r2SCAN+rVV10 gives Mo2Nb2O11 [No. 12] a formation energy of -2.45 eV per atom. DFT (r2SCAN) gives Hf2Ti2C3As [P63/mmc] a formation energy of -1.07 eV per atom. r2SCAN+rVV10 predicts that Bi4Pb3Pd3 [No. 71] (spin polarisation off) has a formation energy of -0.16 eV per atom. DFT (r2SCAN) gives Mo3Y2O12 [No. 167] a formation energy of -2.72 eV per atom. r2SCAN+rVV10 gives Al5Hf20NaTe10 [No. 83] a formation energy of -0.58 eV per atom. DFT (r2SCAN) gives Al2Be2Ba2O7 [No. 149] a formation energy of -3.14 eV per atom. r2SCAN+rVV10 gives SnGa2BeP4 [No. 82] a formation energy of -0.41 eV per atom. DFT-PBEsol predicts that Mn8KO16 [No. 85] has a formation energy of -1.81 eV per atom. HSEsol gives LiKS [No. 129] a formation energy of -1.36 eV per atom. DFT (r2SCAN) gives Ag2BaSiTe4 [No. 121] a formation energy of -0.63 eV per atom. DFT (r2SCAN) predicts that AlHf4Ta2N8 [I4/mmm] has a formation energy of -1.61 eV per atom. r2SCAN+rVV10 gives InGe15Te31I [No. 1] (spin polarisation off) a formation energy of -0.04 eV per atom. DFT (r2SCAN) gives Sr5Ba4B6N12 [No. 215] a formation energy of -1.24 eV per atom. DFT (r2SCAN) gives ZrBe4N4 [No. 15] a formation energy of -1.26 eV per atom. r2SCAN+rVV10 gives half-Heusler RuTaSb a formation energy of -0.46 eV per atom. DFT (r2SCAN) predicts that Ir16Y7SbO48 [No. 162] has a formation energy of -1.57 eV per atom. DFT (r2SCAN) predicts that ScH2I [Pcca] has a formation energy of -0.85 eV per atom. r2SCAN+rVV10 predicts that Ta6Hf3Ge2C7 [No. 156] has a formation energy of -0.78 eV per atom. DFT (r2SCAN) gives GaCd2Cu3 [No. 213] a formation energy of -0.08 eV per atom. DFT (r2SCAN) predicts that Ir2Sr3O9 [No. 148] has a formation energy of -1.86 eV per atom. DFT (r2SCAN) predicts that Ca2CoFeO5 [Ima2] has a formation energy of -2.28 eV per atom. r2SCAN+rVV10 gives Bi8Rh5 [No. 12] a formation energy of -0.18 eV per atom. DFT (r2SCAN) gives W8Al3N16 [No. 166] a formation energy of -0.65 eV per atom. MS2 gives Nb2Ca7O12 [No. 155] a formation energy of -3.01 eV per atom.